Computed values

1. first transition state in the aqueous cleavage of the Si-O bond of Si(CH3)2-O in the ring Si(CH3)2O(SiH2O)3 (a cluster model of a low-k organosilicate) by OH⁻, 3 further explicit waters, etchant at 1 mol/L, associative path; at this point: Si-O forms: ωB97M-V/SMD//B3LYP-D4 Wiberg bond index of the Si–O bond to the leaving group 0.69, partial charge on the central Si from IAO population analysis 1.67 e, IAO atomic charge on the departing O atom -0.99 e, Wiberg bond index (WBI) for the incipient Si–O bond 0.15
2. first transition state in the aqueous cleavage of the Si-O bond of Si((CH2)3NH2)(OH)2-OSiH3 (a cluster model of a low-k film or a silane's monolayer) by acid hydrolysis with H3O⁺, 3 further explicit waters, etchant at 1 mol/L, associative path; at this point: Si-O forms: ωB97M-V/SMD//B3LYP-D4 (remark: a structure keeps a stray imaginary mode) Wiberg bond index of the Si–O bond to the leaving group 0.58, partial charge on the central Si from IAO population analysis 1.77 e, IAO atomic charge on the departing O atom -1.02 e, Wiberg bond index (WBI) for the incipient Si–O bond 0.25